{"formula": "intermetallic Ni₃Cu₃Sn₂", "sg": "Pm, No. 6", "case": "-3% biaxial strain in the (001) plane", "xc": "DFT-LDA", "V/N [Å^3/atom]": 12.4}
{"formula": "Rh", "sg": "Fm-3m, No. 225", "xc": "DFT (PBE)", "D(E) averaged from about 0.2 eV below to about 0.2 eV above EF [states/eV per atom]": 1.279, "average electron speed at the Fermi level [10⁵ m/s]": 6.205}
{"formula": "CeB₃C₃", "sg": "R3m, No. 160", "xc": "DFT-LDA", "net magnetization [μB/atom]": 0.00}
{"formula": "HfTi3Si4", "sg": "Pmmm", "case": "-0.5% biaxial strain in the (010) plane", "xc": "PET-MAD-S 1.6 (machine-learned potential)", "V/N [Å^3/atom]": 15.2}
{"formula": "Heusler MnFe₂Al", "sg": "Fm-3m, No. 225", "case": "+1.6% uniaxial strain along [110]", "xc": "CHGNet 0.3.0 (machine-learned potential)", "remark": "not the ground state", "strain energy [meV/atom]": 1.026, "σ_uniaxial (tensile > 0) [GPa]": 1.923}
{"formula": "hafnium titanium silicide HfTi₃Si₈", "sg": "Amm2, No. 38", "xc": "PET-OMat-S (machine-learned potential)", "formation enthalpy [eV/atom]": -0.54}
{"formula": "strontium zirconium titanium oxide Sr₂ZrTiO₆", "sg": "Fm-3m, No. 225", "xc": "revPBE", "computed minimum direct band gap [eV]": 2.430}
{"formula": "LaSbFe₂O₆", "sg": "R3, No. 146", "xc": "DFT (PBE)", "computed Eg [eV]": 0.00}
{"formula": "phenacite-type Ge₃N₄", "xc": "HSE06@PBE", "computed minimum direct band gap [eV]": 3.285}
{"formula": "Hf₂ZrGeO₈", "sg": "Pm, No. 6", "xc": "SevenNet-l3i5 (machine-learned potential)", "formation enthalpy [eV/atom]": -2.90}
{"formula": "CuPt-ordered Ga₂AsSb", "sg": "R3m, No. 160", "xc": "PET-MAD-S 1.6 (machine-learned potential)", "V/N [Å^3/atom]": 25.8}
{"formula": "ScGaAs2", "sg": "P3m1", "xc": "DFT (PBEsol)", "calculated density [g/cc]": 4.356, "mean nearest-neighbour distance [angstrom]": 2.513, "a-axis lattice constant [angstrom]": 4.097, "c-axis length [angstrom]": 13.87, "As-site bond length averaged over the 4 nearest neighbours [angstrom]": 2.542}
{"formula": "lead tin titanium oxide Pb₃SnTi₂O₉", "sg": "Cm, No. 8", "case": "-0.5% uniaxial strain along [010]", "xc": "r²SCAN+SOC", "remark": "doubtful: the cell isn't fully relaxed", "V/N [Å^3/atom]": 13.1}
{"formula": "lutetium silver iron oxide LuAg₂FeO₄", "sg": "C2/m, No. 12", "xc": "r2SCAN meta-GGA", "maximum atom-resolved spin moment [μ_B]": 4.113}
{"formula": "chromium niobium nitride CrNbN₂", "sg": "R-3m, No. 166", "case": "at 15 GPa", "xc": "DFT (PBEsol)", "D(E) averaged from about 0.2 eV below to about 0.2 eV above EF [states/eV per atom]": 0.474, "average electron speed at the Fermi level [10⁵ m/s]": 5.272, "spin polarization P close to the Fermi level [%]": -5.98, "maximum atom-resolved spin moment [μ_B]": 1.619}
{"formula": "lead zirconium titanium oxide Pb₂ZrTiO₆", "sg": "P4/mmm, No. 123", "xc": "DFT (PBE)", "lowest zone-centre optic mode frequency (negative when imaginary) [1/cm]": -231.9}